First-principles data

Q: What does GGA-PBEsol give for Cl$_{3}$CsGa (P$\bar{1}$, No. 2)?
A: The lattice constant a is 6.184 Å, the lattice constant b is 7.115 Å, the lattice constant c is 8.333 Å, the density is 3.019 g/cm³, the mean distance to the nearest neighbour is 2.488 Å and the shortest distance between two atoms is 2.241 Å.